DFT results

At the MACE-MPA-0 (machine-learned potential) level, an As atom occupying a P lattice site (As_P) (9-fold site) in ZnRu₃Mn₃P₄ (P-6m2) (1 in every 12 substituted) shows a substitution energy E_sub of 1.14 eV.
According to r2SCAN+SOC, Hf substituting for Mo in Mo3Ir (Pm-3n) (1 in 24) (remark: doubtful: it includes the strain energy of another functional's geometry) has a substitution energy E_sub of -0.72 eV.
According to PET-OMat-S (machine-learned potential), a Pt atom occupying a Rh lattice site (Pt_Rh) in Ga₂NiRhSr (I-4m2) (1 in every 5 substituted) has a substitution energy E_sub of -0.37 eV.
According to HSE06, an Al atom occupying a Sn lattice site (Al_Sn) in SnGa₂Ti₅ (Fmmm) (1 in every 4 substituted) has a substitution energy E_sub of 0.45 eV.
At the LDA level, a Ga atom occupying a Ge lattice site (Ga_Ge) in Cd₂BaLi₂Ge₂ (R-3m) (1 in every 8 substituted) (remark: doubtful: it includes the strain energy of another functional's geometry) shows a substitution energy E_sub of 0.53 eV.
At the rVV10 level, Bi substituting for Nb (site 1 of 2) in NbS3-I (P-1) (1 in 8) shows a substitution energy E_sub of 3.00 eV.
According to PBEsol, Ni substituting for Si in Zr2Si (I4/mcm) (1 in 8) has a substitution energy E_sub of 1.98 eV.
According to HSE06+D3(BJ), a Br atom occupying a Te lattice site (Br_Te) (site 2 of 5) in ordered PtS₀.₇₅Te₁.₂₅ (P3m1) (1 in every 20 substituted) has a substitution energy E_sub of 0.85 eV.
According to r2SCAN, a Mn atom occupying a Ru lattice site (Mn_Ru) in RhRuCaC₂ (I-4m2) (1 in every 5 substituted) has a substitution energy E_sub of -0.07 eV.
At the r2SCAN level, Sn substituting for Zn in wurtzite ZnSe (P63mc) (1 in 18) shows a substitution energy E_sub of 2.21 eV.
According to PET-OMat-S+D3(BJ) (machine-learned potential), P substituting for Sb in Bi2Sb2STe5 (P-1) (1 in 6) has a substitution energy E_sub of 0.90 eV.
At the HSE06 level, Sb substituting for As (site 1 of 2) in Ga3NPAs (Cm) (1 in 6) (remark: doubtful: it includes the strain energy of another functional's geometry) shows a substitution energy E_sub of 1.12 eV.
At the mBEEF level, a Bi atom occupying a Sn lattice site (Bi_Sn) in perovskite SnCdO₃ (1 in every 8 substituted) (remark: doubtful: it includes the strain energy of another functional's geometry) shows a substitution energy E_sub of 2.97 eV.
At the r2SCAN level, a Cd atom occupying a W lattice site (Cd_W) in inverse trirutile V₂WO₆ (1 in every 4 substituted) (remark: doubtful: it includes the strain energy of another functional's geometry) shows a substitution energy E_sub of 2.79 eV.
At the HSE06 level, a Se atom occupying an As lattice site (Se_As) (site 4 of 4) in Ga₃In₃As₄Sb₂ (Pm) (1 in every 8 substituted) (remark: doubtful) shows a substitution energy E_sub of 0.23 eV.
According to r2SCAN, As substituting for S (site 2 of 3) in Cd6S5Se (P1) (1 in 15) has a substitution energy E_sub of 2.47 eV.